Formula, Method, Shortest La-C distance to the leaving ligand in the reactant [Å], Longest La-C distance to the leaving ligand in the reactant [Å], Total Wiberg-Mayer bond order to the leaving ligand, Bader charge on the leaving ligand in the reactant [e], Electronic dissociation energy to unrelaxed fragments [kJ/mol]
gas-phase reaction LaCp3 → LaCp2 + Cp, PBE0-D3(BJ), 2.808, 2.832, 1.06, -0.63, 442
gas-phase reaction LaCl3(C2H4) → LaCl3 + C2H4, PBE0-D3(BJ), 3.063, 3.067, 0.27, 0.06, 67